a learned potential, on a structure that the potential relaxed and DFT didn't predicts that intermetallic DyRh4Sn3 (Im-3m, #229) has an equilibrium volume V_0 from ML force field relaxation only (no DFT relaxation) of 17.06 Å^3/atom, a ΔE_f with both energy and relaxation from an ML potential instead of DFT of -0.657 eV atom⁻¹ and an energy relative to competing phases from a machine-learning potential, on a geometry optimized with the potential but not with DFT of 98 meV/atom.
DFT (r2SCAN) gives NpTc2 (I41/amd) a ΔE_f of -0.06 eV atom⁻¹.
r²SCAN+U gives monoclinic FeNbO4 (P2/c) a maximum magnetic moment on an individual atom of 3.99 Bohr magnetons, a saturation magnetization of 0.00 T and a min(E_non-FM) − E_FM of -18 meV per magnetic atom.
DFT (r2SCAN) predicts that CsCrTe2 (P63/mmc) has a ΔE_f of -0.79 eV atom⁻¹.
DFT (r2SCAN) gives the thallium iron oxide TlFeO3 (Pnma, #62) a mass per unit volume of 9.00 g/cc, a formation energy ΔE_cp relative to the most competing phases of 45 meV/atom and a cohesive energy of 4.24 eV atom⁻¹.
DFT-PBE predicts that Cu2B2S3 (P31m, #157) has a mass per unit volume of 4.01 g/cc and a cohesive energy of 4.29 eV atom⁻¹.
r²SCAN+rVV10 gives the thallium copper niobium sulfide Tl3Cu3Nb2S8 (C2, #5) a mean atomic volume of 23.7 Å^3/atom.
DFT (r2SCAN) gives the cerium thorium nitride CeThN2 (I41/amd, #141) (ISPIN = 1) a ΔE_f of -1.72 eV atom⁻¹.
r²SCAN+D4 predicts that NH4P (P21/c, #14) has a ΔE_f of -0.15 eV atom⁻¹.
DFT (r2SCAN) predicts that intermetallic Zr3Cd (I4/mmm, #139) has a mean atomic volume of 22.1 Å^3/atom.
r²SCAN+U predicts that Ba2CoTcO6 (Fm-3m) has a mean atomic volume of 13.1 Å^3/atom.
DFT (r2SCAN) predicts that burnt lime has a rigidity modulus of 82 GPa and a Young's modulus E of 200 GPa. Measurements on it find a shear modulus of 81.4 GPa (rock salt, 298 K, Hill average of single-crystal constants, ultrasonic pulse) and a Young's modulus of 200 GPa (ceramic).
spin-polarised G₀W₀@HSE06 gives the nickel scandium ruthenium oxide Ni2ScRuO6 (R3, #146) (start: HSE06) a HSE06+G0W0 offset of the lowest empty d level above the conduction band minimum of 0.00 eV.
DFT (r2SCAN) predicts that the cesium iridium selenide CsIrSe2 (P-3m1, #164) has a mass per unit volume of 7.76 g/cc, a formation energy ΔE_cp relative to the most competing phases of 27 meV/atom and a cohesive energy of 3.93 eV atom⁻¹.
DFT-PBEsol predicts that the chromium ruthenium germanide Cr2Ru2Ge (R-3m, #166) has a mean atomic volume of 12.7 Å^3/atom.
DFT (r2SCAN) predicts that the iron manganese germanide Fe2MnGe (Fm-3m, #225) has a mean atomic volume of 12.1 Å^3/atom.
r²SCAN+U predicts that the lithium vanadium oxide Li3V2O5 (P-1, #2) has a ΔE_f of -2.46 eV atom⁻¹.
diffusion Monte Carlo on cohesion (with LDA's fixed nodes) predicts that the sodium magnesium aluminum iodide NaMgAlI6 (P-1, #2) has a diffusion Monte Carlo cohesive energy of 2.66 eV atom⁻¹.
r²SCAN+rVV10 predicts that cubic perovskite EuCsF3 has a mean atomic volume of 21.4 Å^3/atom.
DFT (r2SCAN) gives Mn5Ga3Al2 (P4/mmm) a ΔE_f of -0.27 eV atom⁻¹.
DFT (r2SCAN) predicts that the magnesium manganese gallium germanide MgMn6Ga2Ge4 (P6/mmm, #191) has a maximum magnetic moment on an individual atom of 3.25 Bohr magnetons, a saturation magnetization of 0.00 T, an unsigned degree of spin polarisation at E_F of 0.0 % and a min(E_non-FM) − E_FM of -17 meV per magnetic atom.
hybrid DFT (HSE06) gives the potassium selenide K3Se2 (P-6, #174) a calculated direct gap E_g^dir of 2.40 eV and a mass per unit volume of 2.67 g/cc.
DFT-PBE gives TiCoAs (Pnma) a ΔE_f of -0.79 eV atom⁻¹.
hybrid DFT (HSE06) predicts that the potassium tantalum selenide K3TaSe4 (I-43m, #217) has a mean atomic volume of 33.2 Å^3/atom.